First-principles data

Formula, Case, Theory, Remark, ¹¹⁵In C_Q [MHz]
a-InGaZnO₄ obtained at a quenching rate of 270 K ps⁻¹, "In atom (bonded to 6 O at 2.10 to 2.30 Å), sample 3, generated by quenching, no defect introduced", HSE06 on r2SCAN geometries, "such values missed their lab check, which had only other elements; a learned potential made the glass", -101